Calculated properties

## La3Ni4Sb4 (space group Immm)
r2SCAN results
formation enthalpy: -0.85 eV atom⁻¹

## ZnCu15 (space group P4/mmm)
r2SCAN results
formation enthalpy: -0.02 eV atom⁻¹

## C8H4N16O2 (space group P2_1/c)
r2SCAN+rVV10 results
formation enthalpy: 0.35 eV atom⁻¹

## Al3Hf2 (space group Fdd2)
r2SCAN results
formation enthalpy: -0.48 eV atom⁻¹